Computed values

According to r²SCAN+SOC, the (101) surface of Y5CuGa4 [P4/mmm] (3.4 Å film) has a DOS within ~0.2 eV of E_F of 0.999 states/eV per atom.